Within HSE06 at r2SCAN's lattice, a complex of interstitial N and interstitial H in 4H-carborundum (4H polytype, charge 0, Cs symmetry, local vibrational mode: the 2nd highest of 8, a bend or wag of H across its bond to C) is found to have a vibrational frequency in the harmonic approximation of 1517 cm⁻¹.